1. monoclinic Nb5Ti3Al3Li4O25 (space group Cm, #8): DFT (r2SCAN) crystal density 3.99 g/cm^3, E_hull (compound itself excluded from the hull) 85 meV atom⁻¹, E_coh 6.30 eV/atom